compound	space group	case	method	remark	result
(010) SrAg2GaSn surface	Imm2	film 6.7 angstroms in thickness	vdW-DF3-opt2	doubtful: it includes the strain energy of another functional's geometry	surface energy 0.84 J/m2
(11-20) Co2MoSi3 surface	R3m	film 3.8 angstroms in thickness	r2SCAN	doubtful: it includes the strain energy of another functional's geometry	surface energy 2.27 J/m2
PtN2	Pa-3	W substituting for Pt, 1 in 8	r2SCAN	-	net spin moment of the cell 2.098 μB; largest spin moment on one atom 1.536 μB
(11-20) NaSmSe2 surface	R-3m	film 8.4 angstroms in thickness	PBEsol	-	density of states within about 0.2 eV of the Fermi level 2.162 states/eV per atom; spin polarisation near the Fermi level 99.07 %; largest spin moment on one atom 5.371 μB
WMo2C3	P-62m	N_C center, 1/18 substitution	r2SCAN	-	lattice constant a 5.038 Å; lattice constant c 2.823 Å; mean distance from the doped site to its 6 nearest neighbours 2.196 Å; change in volume per atom -0.222 %
KTl2AgH4	Imm2	-	r2SCAN	doubtful: two programs disagree under PBEsol	refractive index at 589 nm 3.350
(110) Sr2Zr3O8 surface	C2/m	film 11.2 angstroms in thickness	HSE06	-	electron affinity 1.33 eV
(010) CaAg2GeF8 surface	Cmmm	film 7.6 angstroms in thickness	PBEsol	-	surface energy 0.07 J/m2
Sc3CoCu2	Cmmm	V_Sc^0 center (14-fold site), calculated in a cell of 24 atoms	r2SCAN	-	mean outward shift of the defect site's first shell of neighbours 0.065 Å; largest shift of a host atom 0.715 Å
Ti3AlC	R-3m	Cr_Al center, 1/7 substitution	r2SCAN+rVV10	doubtful: it includes the strain energy of another functional's geometry	substitution energy 2.24 eV
HfRh4NiZn2	P4/mmm	Zn_Rh^0 center, vs. pure elements, 32 atoms/cell	r2SCAN	-	formation energy 0.80 eV
cubic perovskite rubidium nickel trifluoride	-	-	AM05	-	calculated widest gap near the Fermi level 0.927 eV; calculated gap between filled and empty levels 0.927 eV
K2PdNiH6	P-3m1	-	r2SCAN	-	lattice constant a 5.607 Å; lattice constant c 4.981 Å; density 3.053 g/cm³; mean distance to the nearest neighbour 1.868 Å; shortest distance between two atoms 1.586 Å
(010) ordered Ta0.5Nb0.5NiAl2 surface	Cm	film 7.5 angstroms in thickness	PBEsol	-	work function 4.23 eV
ordered Hf0.4Zr0.6Se1.4Te0.6	Cm	two-dimensional crystal, 2 layers thick	rVV10	-	work function 5.10 eV
(010) NbPdSi surface	Pnma	film 9.4 angstroms in thickness	rMS-RPBEl	-	density of states within about 0.2 eV of the Fermi level 0.725 states/eV per atom